Formula & Space group & Functional & Density of states within about 0.2 eV of the Fermi level [states/eV per atom] & Mean Fermi velocity [10⁵ m/s] \\
\hline
rock-salt TiN & Fm-3m & PBEsol & 0.402 & 7.327 \\